First-principles data

When the H-loss channel forming RuF2⁻ in DEA to gaseous RuHF2 is calculated with r²SCAN-D4//ωB97X-D3(BJ) (remark: not checked against measurements), the 0 K thermochemical limit for the reaction is 0.60 eV.
When gaseous Mo(C2H4)(CO)2⁻ (doublet, anion of: dicarbonyl(ethylene)molybdenum) is calculated with ωB97X-D3(BJ), the ZPE is 1.837 eV.